formula & space group & system & theory & remark & result \\
\hline
B2 CoGa & Pm-3m & Re substituting for Co, 1 in 16 & r2SCAN meta-GGA & - & density of states within about 0.4 eV of the Fermi energy 0.479 states/eV per atom \\
Sc$_2$HfRu$_3$ & P$\bar{3}$m1, #164 & neutral Ru vacancy (V$_\text{Ru}$) (next to 4 Hf and 4 Sc), simulation box of 36 atoms & DFT (PBEsol) & - & density of states within about 0.4 eV of the Fermi energy 0.655 states/eV per atom \\
BaMg$_2$AgGe & I4mm, #107 & - & HSE06 hybrid DFT & - & density of states within about 0.4 eV of the Fermi energy 0.366 states/eV per atom \\
Mn$_2$Fe$_9$Pt & P2/m, #10 & Li substituting for Mn (Li$_\text{Mn}$), 1 in every 6 substituted & DFT (PBEsol) & - & density of states within about 0.4 eV of the Fermi energy 1.095 states/eV per atom; electron spin polarization in an energy window around E$_F$ 15.11 %; M$_{tot}$ per cell 67.4 Bohr magnetons; highest spin magnetic moment among all atomic sites 2.484 Bohr magnetons \\
Ag$_4$In & I4/m, #87 & - & DFT (PBEsol) & - & density of states within about 0.4 eV of the Fermi energy 0.282 states/eV per atom \\
Ca$_5$Sb$_3$ & P6$_3$/mcm, #193 & In substituting for Sb (In$_\text{Sb}$), 1 in every 12 substituted & HSE12s & - & density of states within about 0.4 eV of the Fermi energy 0.226 states/eV per atom \\
purple gold (AuAl$_2$) & - & Mo substituting for Au (Mo$_\text{Au}$), 12.5% Mo-doped & HSE06 hybrid DFT & - & density of states within about 0.4 eV of the Fermi energy 0.272 states/eV per atom \\
CaAuZn$_2$Ge & I4mm, #107 & - & rev-vdW-DF2 & - & density of states within about 0.4 eV of the Fermi energy 0.335 states/eV per atom \\
4H-Ag & - & Fe on a lattice site (Fe$_\text{Ag}$) (site 1 of 2), 1 in every 36 substituted & r2SCAN meta-GGA & - & density of states within about 0.4 eV of the Fermi energy 0.309 states/eV per atom; electron spin polarization in an energy window around E$_F$ -8.82 %; highest spin magnetic moment among all atomic sites 3.184 Bohr magnetons \\
TaRh$_5$Ga$_4$ & P4/mmm, #123 & - & DFT (PBEsol) & - & density of states within about 0.4 eV of the Fermi energy 0.377 states/eV per atom \\
MnNi$_6$Zn & P4/mmm, #123 & - & r2SCAN meta-GGA & - & density of states within about 0.4 eV of the Fermi energy 0.701 states/eV per atom; electron spin polarization in an energy window around E$_F$ -42.73 %; highest spin magnetic moment among all atomic sites 3.562 Bohr magnetons \\
LaIrCoP$_2$ & I$\bar{4}$m2, #119 & neutral Ir-on-La antisite defect (Ir$_\text{La}$), simulation box of 25 atoms & HSE06 hybrid DFT & - & density of states within about 0.4 eV of the Fermi energy 0.319 states/eV per atom \\
Ti4NbC4 & I4/m & B substituting for C, 1 in 16 & HISS & - & density of states within about 0.4 eV of the Fermi energy 0.279 states/eV per atom \\
Ta$_4$BiS$_7$ & Cm, #8 & middle dopant pair & r2SCAN meta-GGA & - & density of states within about 0.4 eV of the Fermi energy 0.473 states/eV per atom \\
1T-TaS$_2$ & - & Pb substituting for Ta (Pb$_\text{Ta}$), 11.1% Pb-doped & HSE06+D3(BJ) & doubtful: the cells may differ in a second way, such as a distortion that only some of them made, so their differences needn't come from the stated change & density of states within about 0.4 eV of the Fermi energy 0.279 states/eV per atom \\
HfZr$_6$C$_2$N$_5$ & Imm2, #44 & O substituting for C (O$_\text{C}$) (next to 2 Hf and 4 Zr), 1 in every 4 substituted & BEEF-vdW & - & density of states within about 0.4 eV of the Fermi energy 0.297 states/eV per atom \\
Na$_6$CdGe$_2$ & C2/m, #12 & - & HSE06 hybrid DFT & - & density of states within about 0.4 eV of the Fermi energy 0.096 states/eV per atom \\
Sc$_2$Pt$_4$AlSi$_3$ & P$\bar{4}$m2, #115 & - & r2SCAN meta-GGA & - & density of states within about 0.4 eV of the Fermi energy 0.486 states/eV per atom \\
ordered Mg$_{0.5}$Zn$_{0.5}$Ni$_2$ & F$\bar{4}$3m, #216 & Ga substituting for Zn (Ga$_\text{Zn}$), 1 in every 4 substituted & optB86b-vdW & - & density of states within about 0.4 eV of the Fermi energy 0.951 states/eV per atom \\
Hf$_3$MnIr$_2$ & P4/mmm, #123 & neutral Mn vacancy (V$_\text{Mn}$), simulation box of 24 atoms & r2SCAN meta-GGA & - & density of states within about 0.4 eV of the Fermi energy 0.450 states/eV per atom \\
HfTiMo2N2 & Pm & neutral Hf interstitial, 24-atom cell & r2SCAN meta-GGA & doubtful: the average over energy may be far from the value at the Fermi level itself, and can even change the other way & density of states within about 0.4 eV of the Fermi energy 0.462 states/eV per atom \\
triclinic RhBi$_2$ & - & neutral interstitial O (O$_\text{i}$), simulation box of 24 atoms & SCAN & - & density of states within about 0.4 eV of the Fermi energy 0.386 states/eV per atom \\
Fe9PtPdNi & Pm & neutral Fe vacancy (next to 8 Fe, 2 Ni, 1 Pd and 1 Pt), 24-atom cell & DFT (PBEsol) & - & density of states within about 0.4 eV of the Fermi energy 1.195 states/eV per atom; electron spin polarization in an energy window around E$_F$ -37.36 %; M$_{tot}$ per cell 47.27 Bohr magnetons; highest spin magnetic moment among all atomic sites 2.699 Bohr magnetons \\
PtPd9Bi2 & P4/mmm & neutral Pd vacancy (site 3 of 4), 24-atom cell & r2SCAN meta-GGA & - & density of states within about 0.4 eV of the Fermi energy 0.899 states/eV per atom \\